DFT results

Q: What does SevenNet-0 (machine-learned potential) give for Sc3Co2Pd (space group P4/mmm)?
A: The second-order elastic constant C44 is 28.91 GPa, the Poisson's ratio from the Hill-averaged bulk and shear moduli is 0.409, the longitudinal wave speed c_L in a polycrystal is 5.202 km/s, the shear sound speed (polycrystalline) is 2.038 km/s and the θ_D from the mean sound velocity is 271.5 K.

Task: estimate the HSE06 result for Pb substituting for Tl in Fr2TlRhF6 (space group Fm-3m) (1 in 4).
Answer: calculated largest gap near E_F 2.498 eV, calculated energy gap between occupied and unoccupied states 0.000 eV, net spin magnetization integrated over the cell 1 μB and largest local spin magnetic moment μ_spin 0.253 μB

Q: What does r2SCAN give for a Cd substitutional on Ga in Ga2 Os1 (space group Fddd, No. 70) (1 in 24)?
A: The calculated largest gap near E_F is 0.786 eV and the calculated energy gap between occupied and unoccupied states is 0.000 eV.

Task: estimate the PBEsol result for Sc3FeC4 (space group Immm).
Answer: net magnetization 0.07 Bohr magnetons per atom

Task: estimate the HSE06 result for Be2 Cd1 S1 Te3 Zn1 (space group C2, No. 5).
Answer: mean separation ⟨d⟩ between cadmium and its 4 closest neighbors 2.711 Å and mean separation ⟨d⟩ between zinc and its 4 closest neighbors 2.569 Å

Task: estimate the r2SCAN result for neutral interstitial Zr in Si3 Ti1 W1 Zr3 (space group P-6c2, No. 188) (32-atom cell, from the pure elements).
Answer: E_f 4.05 eV

Q: What does TM give for a neutral Sb vacancy defect (site 2 of 2) in As5 Ga7 Sb2 (space group P1, No. 1) (28-atom cell)?
A: The calculated energy gap between occupied and unoccupied states is 0.000 eV.

Task: estimate the HSE06 result for the (10-10) surface of RhPd2In6 (space group P-3m1) (7.8 Å film).
Answer: calculated electronic band gap 0.00 eV